DFT results

[r²SCAN] CeMgW2B8 in Amm2: magnetic moment = 0.0 μB/atom
[GGA-PBEsol] Ba2Ce2Mg2N5 in P-3m1: magnetic moment = 0.0 μB/atom
[r²SCAN] LiMn3CrO8 in R3m: magnetic moment = 0.0 μB/atom
[r²SCAN] CaS2O7 in C2: magnetic moment = 0.0 μB/atom
[r2SCAN+U+rVV10] MnTcO3 in P-1: magnetic moment = 0.0 μB/atom
[r2SCAN+U] LiCo2CrO4 in P2/m: magnetic moment = 1.1 μB/atom
[GGA-PBEsol] V6As in Cmmm: magnetic moment = 0.0 μB/atom
[r²SCAN] Mn3Co3Ga2C in P4_2/mmc: magnetic moment = 1.4 μB/atom
[r²SCAN] Li9Sm3Zn4 in P4/mmm (remark: 4f moments left out): magnetic moment = 0.0 μB/atom
[r²SCAN] Ca2Au2In in P4/mbm: magnetic moment = 0.0 μB/atom
[HSE] Ba2Sr2Ta2O9 in P321: magnetic moment = 0.0 μB/atom
[r2SCAN+rVV10] KSnP in R3m: magnetic moment = 0.0 μB/atom
[r2SCAN+rVV10] RbAu2Br5Cl2 in C2/c: magnetic moment = 0.0 μB/atom
[r2SCAN+rVV10] RbHgS in C2/c: magnetic moment = 0.0 μB/atom
[r2SCAN+rVV10] In2TiBr6 in P4/mnc: magnetic moment = 0.0 μB/atom
[GGA-PBE] Ba4Au3Tl in Im-3m: magnetic moment = 0.0 μB/atom